Simulation summary

Formula	Space group	Functional	Mean electronic dielectric constant ε∞	Static refractive index n(0) averaged over directions
CdZn3O2S2	C2, No. 5	r²SCAN	5.396	2.323